Calculated properties

According to a mean-field microkinetic model on r2SCAN+rVV10//rev-vdW-DF2 (worse than guessing on published processes), thermal ALD of Rh on Rh(111) using RhCl3 and Si2H6 (doses: 10 Pa for 2 s then 100 Pa for 10 s, with 5 s purges) (remark: this model missed its lab check; some by-products' volatility is assumed; the slab's lower magnetic state isn't used; no growth of Rh, with solid RhSi favoured; that may be false, as this functional puts deposition too far uphill; the cycles swing, perhaps falsely, and their mean is taken) has a net Rh growth per cycle (100 °C) of 0.14 atoms/nm².